| formula | symmetry | case | method | remark | result |
|---|---|---|---|---|---|
| Ga5Al2P3Sb4 | R3m, No. 160 | under 3 GPa pressure | PET-OMAD-S+D3(BJ) (machine-learned potential) | without LO-TO splitting | maximum zone-center phonon frequency (no LO-TO splitting) 455 1/cm |
| CsRbP2F8 | C2 | - | DFT (PBEsol) | - | bulk modulus B 13 GPa |
| SnZnSe2 | Pmmn | - | hybrid DFT (HSE06) | - | calculated band gap 0.5 eV |
| Cd4HgS3Se2 | Imm2, No. 44 | - | DFT (PBEsol) | - | electron band mass 0.05 mₑ |
| SbInSe2 | R-3m, No. 166 | - | DFT (PBEsol) | - | Voigt–Reuss–Hill shear modulus 22.39 GPa; Hill Young's modulus EH 57.81 GPa; elastic constant C11 81.11 GPa; elastic constant C12 27.05 GPa; elastic constant C13 38.15 GPa; elastic constant C33 51.82 GPa |
| Ca2Pd | I4/mmm | - | TM | - | avg. Fermi velocity vF 4.742 10⁵ m/s |
| Sc2CS | R-3m, No. 166 | - | LDA (VWN) | - | DOS within ~0.2 eV of EF 0.078 states/eV per atom |
| Ba3Sc2O6 | I4/mmm, No. 139 | - | DFT (r2SCAN) | - | mass per unit volume 5.385 g/cm3; mean NN distance 2.212 Å; lattice constant a 4.149 Å; c 21.41 Å; average nearest-neighbor distance at the 5-coordinate Sc site 2.077 Å |